{"formula": "ScAgZnSn", "sg": "Pmmm", "xc": "HSE06", "theoretical bandgap [eV]": 0.00}
{"formula": "barium calcium silicide BaCa₂Si₆", "sg": "R3̄, rhombohedral", "xc": "PBEsol", "heat of formation [eV atom⁻¹]": -0.40}